Simulation summary

| Compound | Space group | Case | Functional | ⁶⁹Ga quadrupole coupling constant [MHz] | Asymmetry parameter η | ∫(ρ↑ − ρ↓) dV over the atom's Voronoi cell [electrons] | PAW-sphere s spin population of the atom [electrons] | Atomic p spin population ρ_p (PAW sphere) [electrons] | d-projected spin magnetization within the atom's PAW sphere [electrons] |
|---|---|---|---|---|---|---|---|---|---|
| wurtzite GaN | P63mc | B on Ga's site next to Li on Ga's site, charge -1, spin 1/2, about C1 symmetry, nucleus: Ga with 4 N at 1.92 to 2.02 Å, 2.02 Å from the atom with the most spin | HSE06 hybrid DFT | 20.3 | 0.59 | -0.005 | -0.005 | -0.011 | 0.008 |